* amorphous SiOₓ with x = 1.75 (modelled as Si40O70), reaction Si-O + HCl → Si-Cl + H-O of one molecule with one Si-O bond, at one 1.64 Å bond picked for a low product, with the attacked Si bonded to 3 O and 1 Si, and the leaving O to 2 Si at an angle of 139° to the bond: PBE0-D3(BJ) on r2SCAN+rVV10 geometries (remark: the glass is a bond-switching model) calculated gap of the cell at Γ (before the molecule comes) 6.37 eV, calculated gap of the cell at Γ (with the molecule beside it, before it reacts) 6.37 eV, calculated gap of the cell at Γ (at the transition state) 6.40 eV, calculated gap of the cell at Γ (in the product) 6.47 eV
* bare Co(0001), surface Co atom (bonded to 9 Co, and to Zn of the adsorbate; level with the adsorbate-free surface's top heavy atom; one of 3 alike) beside the adsorbed product of the step ZnEt2 → ZnEt* + Et*, coverage 1.19 per nm²: RPBE ΔSCF on r2SCAN+rVV10 geometries (remark: its lab check passed, but had no case like this; its calibration, in a metal, may not carry over; the product may have lower forms; about the mean of a spin-split line) core-level Co 2p3/2 binding energy (from the Fermi level, calibrated to one measured line) 778.18 eV
* the transition state of the gas-phase protolysis Ti(N(CH3)2)2Cl2 + N2H4 → Ti(N(CH3)2)(NH2NH)Cl2 + HN(CH3)2, singlet path: ωB97X-D3(BJ) Ti-N distance (breaking bond) 2.12 Å, Ti-N Mayer bond order (breaking bond) 0.62, H-N distance (breaking bond) 1.20 Å, H-N Mayer bond order (breaking bond) 0.57, Ti-N distance (forming bond) 2.14 Å, Ti-N Mayer bond order (forming bond) 0.86
* dissociation of adsorbed CH2C(O)CHCC into adsorbed CHC(O)CHCC and H on Rh(100): rev-vdW-DF2 C-H distance in the transition state (breaking bond) 1.57 Å, magnitude of the transition state's imaginary frequency (rigid slab) 902 cm-1, net Bader charge on the adsorbate in the transition state -0.76 e, zero-point correction to the forward barrier -0.16 eV
* adsorbed Al(CH3)3 on Al3Sc(111) (mixed Al/Sc termination, I precoverage 5.2 nm⁻²), surface cell area 1.16 nm²: r2SCAN+rVV10//rev-vdW-DF2 (remark: the same calculation in rev-vdW-DF2 missed its lab check on clean surfaces) adsorption energy (negative if bound) -0.66 eV
* α-cristobalite SiO2(101) at a hydroxyl coverage of 4.9 nm⁻² (one OH per silanol Si), reaction O-Sn(NMe2)3* + H2O2 → O-Sn(NMe2)2(OOH)* + HNMe2 (co-reactant's ligand exchange; following O-H* + Sn(NMe2)4 → O-Sn(NMe2)3* + HNMe2; the grafted Sn is bonded to one O of the surface), 1.63 nm² supercell: RPBE//r2SCAN+rVV10 (remark: r2SCAN+rVV10 missed its lab check on barriers) activation barrier (from the adsorbed state) 0.40 eV, transition-state energy (relative to the separated reactants) 0.06 eV, reverse barrier (from the adsorbed products) 0.49 eV, overall barrier (largest rise from any state to a later one, desorption included) 0.40 eV
* InGaZnO4 in the amorphous phase, O atom (bonded to 2 In, 1 Ga and 1 Zn; 2.57 Å from the defect) at an O vacancy (charge +2; the missing O was bonded to 3 In; nearest metals In at 2.1 Å, In at 2.2 Å, In at 2.4 Å, Ga at 3.2 Å and In at 3.3 Å): HSE06 on r2SCAN geometries (remark: such values missed their lab check; a learned potential made the glass) quadrupole coupling C_Q of ¹⁷O -3.48 MHz
* pristine AlN(10-10), gain peak (mostly the rock of CH3 bonded to N; the 3rd highest in wavenumber of 3 such) in the infrared difference spectrum (after less before, reacting groups only, field normal to the surface, 20 cm-1 line width) of the step Hf(NMe2)4 → Hf(NMe2)3* + NMe2*, cell area 0.9 nm²: r2SCAN+rVV10 (remark: the product may have lower forms) harmonic wavenumber 1081 cm-1